Computed values

Q: What does GGA-PBE give for Hf3ZrAl4N8 in P-3m1?
A: The D(E) averaged from about 0.4 eV below to about 0.4 eV above EF is 0.231 states/eV per atom and the enthalpy of mixing ΔH_mix from the P-3m1 end members ZrAlN2 and HfAlN2 is -1.558 meV/atom.

Q: What does GGA-PBEsol give for RuNbO4 in Cmmm?
A: The D(E) averaged from about 0.4 eV below to about 0.4 eV above EF is 0.652 states/eV per atom and the spin polarisation in the vicinity of the Fermi level is -6.85 %.

Task: estimate the r²SCAN result for a cadmium-for-boron substitution in molybdenum tetraboride in Immm (1 in 20).
Answer: D(E) averaged from about 0.4 eV below to about 0.4 eV above EF 0.145 states/eV per atom

Q: What does GGA-PBE give for ruthenium in Fm-3m?
A: The D(E) averaged from about 0.4 eV below to about 0.4 eV above EF is 1.053 states/eV per atom.